Computed values

Cu$_{4}$MgP$_{2}$ (No. 136) was studied in r²SCAN, where its K$_{0}$ equals 117 GPa.